crystal, space group, case, method, result
MoO0.256S1.744, "R3m, No. 160", chemically disordered alloy, HSE06, "E_c(k ≈ (0.18, 0.18, 0)) − E_VBM 1.61 eV"
α-quartz SiO2, -, defect pair of silicon-site tin and oxygen-site sulfur (Sn_Si–S_O), PBE0, (+1/0) charge transition level above the VBM 1.73 eV
rock-salt EuS, Fm-3m, "(111) surface, ending in half a plane of Eu over S", r2SCAN+rVV10, outward relaxation of surface Eu atoms relative to the slab center -0.20 angstrom
tetragonal SrHfO3(001), -, "top layer SrO, then HfO2, from the bulk band edges", HSE06, electron affinity χ -0.64 eV